Simulation summary

orthorhombic intermetallic Zr4V3WFe4 [Amm2, No. 38]
functional: DFT (r2SCAN)
principal component of the electric field gradient at the tungsten site: -19.5 ×10²¹ V/m²
η of the EFG at W: 0.60

monoclinic molybdenum bismuth sulfide (MoBi2S) [C2/m, No. 12]
functional: r2SCAN+rVV10
principal component of the electric field gradient at the molybdenum site: -3.97 ×10²¹ V/m²
η of the EFG at Mo: 0.48
abs(CQ) for Mo: 2.11 MHz
highest nuclear quadrupole resonance frequency of molybdenum: 0.608 MHz
principal component of the electric field gradient at the sulfur site: -3.36 ×10²¹ V/m²
η of the EFG at S: 0.04

tetragonal yttrium bismuth antimonide (Y2BiSb) [I41/amd, No. 141]
functional: r2SCAN+rVV10
principal component of the electric field gradient at the yttrium site: 0.15 ×10²¹ V/m²
η of the EFG at Y: 0.45
principal component of the electric field gradient at the bismuth site: 2.38 ×10²¹ V/m²
η of the EFG at Bi: 0.00
abs(CQ) for Bi: 24.3 MHz
highest nuclear quadrupole resonance frequency of bismuth: 4.05 MHz

orthorhombic TlBa2Cu2CmO7 [Pmm2, No. 25]
functional: r2SCAN+U
principal component of the electric field gradient at the copper site: -8.15 ×10²¹ V/m²
η of the EFG at Cu: 0.04
abs(CQ) for Cu: 43.4 MHz
highest nuclear quadrupole resonance frequency of copper: 21.7 MHz